{"compound": "RaSrBr4", "space_group": "R-3m", "system": "neutral Ra_i center, 24 atoms per supercell", "method": "MS0", "total magnetization of the cell [μB]": 2, "highest spin magnetic moment among all atomic sites [μB]": 0.272}
{"compound": "NpP", "space_group": "Pm-3m", "method": "HSE06 hybrid DFT", "magnetic moment [μ_B/atom]": 1.93}
{"compound": "Cd2GeSiP4", "space_group": "I-4", "method": "r2SCAN meta-GGA", "electron effective mass [mₑ]": 0.26}
{"compound": "TiRhCoZn", "space_group": "F-43m", "system": "neutral V_Ti center, 32 atoms per supercell", "method": "GGA-PBEsol", "density of states within about 0.4 eV of the Fermi energy [states/eV per atom]": 0.558}
{"compound": "TiPt4Se5Te5", "space_group": "P3m1", "method": "HSE06+D3(BJ)", "highest spin magnetic moment among all atomic sites [μB]": 0.141}
{"compound": "wurtzite-stannite Cu2HgGeS4", "system": "In_Ge center, 1 of 4 replaced", "method": "HSE06 hybrid DFT", "substitution energy [eV]": 0.37}
{"compound": "IrRhZnAl", "space_group": "F-43m", "method": "DFT-LDA", "density of states within about 0.4 eV of the Fermi energy [states/eV per atom]": 0.308}
{"compound": "Sb2Te5", "system": "neutral Sb_Te center (4-fold site) in a sheet, 35 atoms per supercell", "method": "r2SCAN meta-GGA", "ionisation energy [eV]": 5.09}
{"compound": "AuAsO3", "space_group": "C2/m", "system": "(100) surface, 7.3 Å film", "method": "r2SCAN meta-GGA", "specific surface energy [J/m2]": 0.67}
{"compound": "BaGa2O4 (barium gallate)", "space_group": "Ama2", "system": "Zn_Ga center, 1 of 12 replaced", "method": "GGA-PBEsol", "average distance from the dopant site to its 4 nearest neighbors [Å]": 1.912, "change in average atomic volume [%]": -0.083}
{"compound": "BiSbSeTe2", "space_group": "Cm", "system": "2D form, N = 2 layers", "method": "rVV10", "remark": "doubtful", "EA [eV]": 4.76}
{"compound": "Mg3Y3Au2Ga", "space_group": "P-62m", "method": "r2SCAN meta-GGA", "formation enthalpy [eV per atom]": -0.67}
{"compound": "Ti2Mn2Co2GaAl", "space_group": "P-4m2", "method": "GGA-PBEsol", "density of states within about 0.4 eV of the Fermi energy [states/eV per atom]": 0.993, "spin polarisation near the Fermi level [%]": -63.01, "highest spin magnetic moment among all atomic sites [μB]": 0.895}
{"compound": "Pb2Sn3HgTe6", "space_group": "P-1", "system": "Sb_Pb center, 1 of 6 replaced", "method": "r2SCAN meta-GGA", "remark": "doubtful: the cells may differ in a second way, such as a distortion that only some of them made, so their differences needn't come from the stated change", "a [Å]": 4.498, "length of lattice vector b [Å]": 8.981, "c [Å]": 10.18, "average distance from the dopant site to its 6 nearest neighbors [Å]": 3.163, "change in average atomic volume [%]": 0.168}
{"compound": "SrMgZn2F8", "space_group": "Cmmm", "method": "GGA-PBEsol", "calculated largest energy gap near the Fermi level [eV]": 4.719, "calculated highest occupied to lowest unoccupied eigenvalue gap [eV]": 4.719}
{"compound": "Ti2WSi2", "space_group": "P4/mbm", "system": "neutral V_Si center, 30 atoms per supercell", "method": "r2SCAN meta-GGA", "density of states within about 0.4 eV of the Fermi energy [states/eV per atom]": 0.454}
{"compound": "Pb8Cd2Te3SSe6", "space_group": "Pm", "method": "GGA-PBEsol", "average distance from S to its 6 nearest neighbors [Å]": 2.906, "average distance from Te to its 6 nearest neighbors [Å]": 3.152}
{"compound": "LaYBiTe", "space_group": "R3m", "method": "DFT-LDA", "density of states within about 0.4 eV of the Fermi energy [states/eV per atom]": 0.410}
{"compound": "Mo3VS5Se3", "space_group": "P3m1", "system": "neutral v_Se center (site 2 of 3), 36 atoms per supercell", "method": "r2SCAN+D3(BJ)", "density of states within about 0.4 eV of the Fermi energy [states/eV per atom]": 0.137, "spin polarisation near the Fermi level [%]": -34.65, "total magnetization of the cell [μB]": 2.885, "highest spin magnetic moment among all atomic sites [μB]": 0.959}
{"compound": "LaF2I", "space_group": "R-3m", "system": "neutral V_I center, 32 atoms per supercell", "method": "HSE06+D3(BJ)", "calculated largest energy gap near the Fermi level [eV]": 2.832, "calculated highest occupied to lowest unoccupied eigenvalue gap [eV]": 1.323, "total magnetization of the cell [μB]": 1, "highest spin magnetic moment among all atomic sites [μB]": 0.063}
{"compound": "V10Si6C", "space_group": "P-31m", "system": "Ta_V center (site 3 of 3), 1 of 20 replaced", "method": "r2SCAN+SOC", "substitution energy [eV]": -0.17}
{"compound": "TiV2Ru", "space_group": "F-43m", "system": "(110) surface, 6.4 Å film", "method": "r2SCAN+SOC", "density of states within about 0.2 eV of the Fermi energy [states/eV per atom]": 1.357}
{"compound": "Sr5Bi3O", "space_group": "Fmmm", "system": "Sn_Bi center (9-fold site), 1 of 12 replaced", "method": "r2SCAN meta-GGA", "substitution energy [eV]": 0.61}
{"compound": "Au8Ga2Sb", "space_group": "C2/m", "system": "(110) surface plane, film 7.5 angstroms in thickness", "method": "HSE06 hybrid DFT", "remark": "doubtful: it includes the strain energy of another functional's geometry", "specific surface energy [J/m2]": 0.58}
{"compound": "Sr2CuO3", "space_group": "Immm", "system": "Cl substituting for O (next to 2 Cu), 1 in 15", "method": "BLYP", "density of states within about 0.4 eV of the Fermi energy [states/eV per atom]": 0.157}
{"compound": "Sc2FePt", "space_group": "Fm-3m", "system": "neutral V_Fe center, 32-atom supercell, elemental reference states", "method": "HSE06 hybrid DFT", "remark": "doubtful: it includes the strain energy of another functional's geometry", "E_form [eV]": -2.23}
{"compound": "ordered Hf0.5Ti0.5Pd2", "space_group": "Cmmm", "method": "MACE-MPA-0 (machine-learned potential)", "formation enthalpy [eV per atom]": -0.71}
{"compound": "LaPd2GaGe", "space_group": "P4/nmm", "system": "(100) surface, 6.5 Å film", "method": "HSE06 hybrid DFT", "density of states within about 0.2 eV of the Fermi energy [states/eV per atom]": 0.514}
{"compound": "Li2AgAsS4", "space_group": "I-42m", "method": "HSE06 hybrid DFT", "calculated E_g [eV]": 2.63}
{"compound": "Sc4SbTe3", "space_group": "Cmmm", "system": "Bi_Sb center, 1 of 4 replaced", "method": "optB88-vdW", "remark": "doubtful: it includes the strain energy of another functional's geometry", "substitution energy [eV]": 0.67}
{"compound": "Ca2InGaPN", "space_group": "Imm2", "method": "AM05", "remark": "doubtful: it includes the strain energy of another functional's geometry", "formation enthalpy [eV per atom]": -0.66}
{"compound": "Ta2MoAlN2", "space_group": "P21/m", "system": "Zr substituting for Ta (site 1 of 2), 1 in 8", "method": "r2SCAN+SOC", "remark": "doubtful: it includes the strain energy of another functional's geometry", "substitution energy [eV]": -1.47}